First-principles data

rhombohedral ZrHfCN (R3m, #160), (11-20) slab, 8.1 Å thick film; DFT (PBEsol); mean nearest-neighbour (NN) spacing 2.183 angstrom; separation of the film's two opposite outermost atomic planes 6.458 angstrom; minimum nearest-neighbour distance 2.114 angstrom